{"formula": "amorphous oxide with a metal composition of In:Ga:Zn = 1:1:2", "case": "H atom (neighbours Ga at 1.66 Å (which has 4 O), In at 2.17 Å (4 O); nearest O at 2.38 and 2.51 Å) at an O vacancy holding one H (charge 0; as H on metal; the missing O was bonded to 2 Ga and 1 Zn; nearest metals Ga at 1.9 Å, Zn at 2.5 Å, Ga at 2.7 Å, Zn at 3.1 Å and Zn at 3.2 Å)", "xc": "HSE06 on r2SCAN geometries", "remark": "a learned potential made the glass; this form is never the stable one in HSE06", "N_s↑ − N_s↓ in the atom's PAW sphere [electrons]": 0.003}
{"formula": "SnEt4 adsorbed on α-cristobalite SiO2(101) with 4.9 single silanols per nm²", "case": "0.61 intact molecules per nm²", "xc": "HSE06-D3//r2SCAN+rVV10", "remark": "the same calculation in r2SCAN+rVV10 missed its lab check", "E_ads (negative for stable adsorption) [eV]": -0.76}
{"formula": "Mg-Zr co-doped wurtzite AlN with 8.33% Mg and 8.33% Zr on the cation sites", "case": "(0001) film, -3% biaxial strain, one Al₄₀Mg₄Zr₄N₄₈ SQS", "xc": "r2SCAN+rVV10", "CN_eff(N)": 3.9, "mean bond length at N sites [Å]": 1.888}
{"formula": "gas-phase ion-pair formation e⁻ + AlCl(OiPr) → Al(OiPr)⁺ + Cl⁻ + e⁻", "xc": "ωB97M-V//ωB97X-D3(BJ)", "remark": "not checked against measurements", "0 K thermochemical threshold energy [eV]": 7.90}
{"formula": "bare β-Si3N4(0001)", "case": "surface Si atom (bonded to 3 N, and to C of the adsorbate; 0.2 Å below the adsorbate-free surface's top heavy atom; one of 3 alike) beside reacted AlMe3 (split into Al (on N) and 3 × CH3 (on Si)), coverage 0.67 per nm²", "xc": "PBEsol ΔSCF on r2SCAN+rVV10 geometries", "remark": "its lab check passed, but had no case like this; the surface is metastable, as it has a lower form; other products may be lower", "Si 2p3/2 XPS binding energy referred to the vacuum level of the surface before adsorption and calibrated to a single measured peak [eV]": 106.94, "Si 2p3/2 relative binding energy (substrate line set to zero) [eV]": 0.21}
{"formula": "O at the coincidence interface of Cu(111) with Ta-terminated WC-type TaN(0001)", "case": "one solute atom per 0.66 nm², matched at 4:3 surface cells, rotated by 30°, TaN strained by -0.6% and -0.6%", "xc": "DFT-r2SCAN", "remark": "not checked against measurements; an idealized interface, with no sites tried inside the TaN; the host has moments that may be an artifact; the conductor would break within itself first", "free-surface segregation energy from an interstitial site in bulk Cu (negative if bound), solute on the Cu fracture surface [eV]": -1.88}
{"formula": "perovskite modification of SrZrO₃", "case": "(001) layer biaxially strained by -2%, P21/m space group, pseudocubic a axis no longer than b", "xc": "PBEsol on r2SCAN+rVV10 geometries", "remark": "this method missed its lab check", "optical dielectric constant ε_opt (E ∥ a)": 4.67, "clamped-ion permittivity along the b axis": 4.65, "clamped-ion dielectric constant in the c direction": 4.70}
{"formula": "rock salt GaN with Si on 12.5% of the cation sites and compensating vacancies on 4.17% of the cation sites", "case": "stress-free, one quasi-random Ga40Si6N48 cell", "xc": "DFT (LDA)", "remark": "not checked against measurements", "a [Å]": 4.151}